| crystal | symmetry | case | functional | work function [eV] |
|---|---|---|---|---|
| (001)-oriented intermetallic Mg5In6Sn surface | Immm | terminated by Mg over MgIn2 | r2SCAN meta-GGA | 3.97 |
| Ta4Zn3 | P6/mmm | (0001) surface, ending in 3 Zn over Ta | r2SCAN meta-GGA | 4.86 |
| Sr3Ir4In4 | I-43m | (211) surface, ending in Sr (out of SrIrIn) over In | r2SCAN meta-GGA | 2.88 |
| YbAg2 | I4/mmm | (001) surface, ending in Ag over Yb | r2SCAN meta-GGA | 4.13 |
| zirconium tin sulfide Zr5Sn3S | P6_3/mcm | (0001) surface plane, terminated by Zr2S over Zr3Sn3 | r2SCAN meta-GGA | 2.92 |
| (100)-oriented thiospinel Co2NiS4 surface | - | terminated by half a layer of Ni over 2 S | r2SCAN meta-GGA | 5.30 |
| (110)-oriented intermetallic La3Ga surface | Pm-3m | terminated by half a layer of La over LaGa | r2SCAN meta-GGA | 2.53 |
| calcium platinum silicide Ca10Pt7Si3 | P6_3/mcm | (10-11) surface plane, terminated by half a layer of Pt over Si, Ca, CaPt, Ca, Ca, Ca, Pt, PtSi, Pt, Ca, Ca, Ca, CaPt, Ca, Si, 2 Pt and Si | r2SCAN meta-GGA | 3.10 |